Simulation summary

ordered Hg₀.₅Cd₀.₅Te (R3m)
functional: HSE06+D3
atomic volume: 33.5 Å³/atom

In₂MgTe₄ (I4̄), (110) facet
functional: r2SCAN+rVV10
remark: may be polar
γ_surf: 0.55 J/m^2

Co₃Fe₂Ge (P3̄m1)
functional: r2SCAN meta-GGA
bulk modulus K: 200 GPa

BaIrGa6 (P4/mmm)
functional: r2SCAN, for the best-conducting or the mean polarisation
lowest plasmon resonance energy (max-conductivity or avg. polarization): 12.81 eV

CdInAsS (Pmn21)
functional: r2SCAN meta-GGA
E_f: -0.58 eV atom⁻¹

Cr₃SiB₄ (Pmmm)
functional: r2SCAN meta-GGA
E_f: -0.32 eV atom⁻¹

Al₅CuW₂ (P4̄m2)
functional: r2SCAN meta-GGA
atomic volume: 14.4 Å³/atom

Ni₅Fe₄ (I4/mmm)
functional: r2SCAN meta-GGA
atomic volume: 11.2 Å³/atom

NiBiO₃ (P2₁/c)
functional: r2SCAN, with independent particles
film extinction coefficient at 365 nm: 0.63
Re(ñ) of the film at 365 nm: 2.38

CuGePS (Pca2₁)
functional: r2SCANh
computed energy band gap: 1.23 eV

CuTb₂KTe₄ (Cmcm), (131) facet
functional: r2SCAN meta-GGA
γ_surf: 0.41 J/m^2

TaPaO₅ (Pbcm)
functional: r2SCAN with independent particles and HSE06's gap, at 589 nm
refractive-index anisotropy Δn at 589 nm (when below the direct energy gap): 0.112
sub-direct-gap refractive index n(589 nm): 2.13